Simulation summary

- CuPd3O6 [R3]: DFT-r2SCAN minimum Cu–O interatomic distance 1.99 Å, minimum Pd–O interatomic distance 2.03 Å
- Au5Ga2Sb2 [P-1]: DFT-r2SCAN minimum Au–Ga interatomic distance 2.62 Å, minimum Au–Sb interatomic distance 2.85 Å